Computed values

r2SCAN+SOC predicts that cubic In2Rh (111) (space group Fm-3m, cubic) (7.2 Å thick) has an electron work function of 4.22 eV.
HSEsol predicts that tetragonal CuPd7As2 (100) (space group I4/mmm, tetragonal) (5.9 Å thick) has an electron work function of 4.82 eV.
hybrid DFT (HSE06) predicts that tetragonal CoTiGe2 (100) (space group P4/nmm, tetragonal) (3.7 Å thick) (remark: doubtful) has an electron work function of 4.61 eV.
mBEEF predicts that tetragonal CuFe2Zr3 (101) (space group P4/mmm, tetragonal) (8.9 Å thick) has an electron work function of 3.66 eV.
hybrid DFT (HSE06) gives tetragonal SnAg (110) (space group I4/m, tetragonal) (7.5 Å thick) an electron work function of 4.25 eV.
HISS+SOC gives the (10-10) surface of HgBi2 (space group P-3m1) (3.9 Å film) (remark: doubtful) an electron work function of 4.28 eV.
DFT-PBEsol predicts that rhombohedral CuAuPt2 (10-10) (space group R-3m, rhombohedral) (8.0 Å thick) has an electron work function of 5.35 eV.
DFT (LDA) gives the (001) surface of SrIrIn2 (space group Cmcm) (12.1 Å film) an electron work function of 3.76 eV.
DFT (r2SCAN) predicts that a (100) film of PdSc3O (thickness t ≈ 9 Å (ordered-cell indices), Lu substitution at the outermost Sc sites) has an electron work function of 2.73 eV.
DFT (r2SCAN) predicts that cubic Cu2PdPt (110) (space group Fm-3m, cubic) (4.2 Å thick) has an electron work function of 5.18 eV.
hybrid DFT (HSE06) gives cubic NiMoTiHf (110) (space group F-43m, cubic) (8.8 Å thick) an electron work function of 4.31 eV.
DFT (r2SCAN) gives cubic GaCuLaCa (110) (space group F-43m, cubic) (12.8 Å thick) an electron work function of 3.07 eV.